compound & system & functional & remark & result \\
\hline
thermal ALD of CoSi2 on Co/Si-terminated CoSi2(110) from Co(acac)2, then Si2Cl6, then H2 & doses: 10 Pa for 2 s then 100 Pa for 10 s then 100 Pa for 10 s, with 5 s purges, acac: acetylacetonate & a mean-field microkinetic model on r2SCAN+rVV10//rev-vdW-DF2 (worse than guessing on published processes) & this model missed its lab check; the model has no sink for the precursor's carbon, so any that stays limits growth; some by-products' volatility is assumed; the precursor may be bound too weakly, as this method favours another spin; saturation is unsure, as dense layers rebuild the surface; no growth of CoSi2, with solid SiO2 favoured; that may be false, as this functional puts deposition too far uphill & net growth per cycle (GPC) of Co at 400 °C 0.00 atoms/nm²; net growth per cycle (GPC) of Si at 400 °C 0.0063 atoms/nm² \\
thermal ALD of Co on Co(0001) using CoH(PF$_{3}$)$_{4}$ and HCHO & doses: 10 Pa for 2 s then 100 Pa for 10 s, with 5 s purges & a mean-field microkinetic model on optB88-vdW//rev-vdW-DF2 (worse than guessing on published processes) & this model missed its lab check; saturation is unsure, as dense layers rebuild the surface; no growth of Co, with solid C favoured; that may be false, as this functional puts deposition too far uphill; the precursor alone deposits more if its residues can form a compound & net growth per cycle (GPC) of Co at 300 °C 0.00 atoms/nm²; net growth per cycle (GPC) of Co at 400 °C 0.00 atoms/nm² \\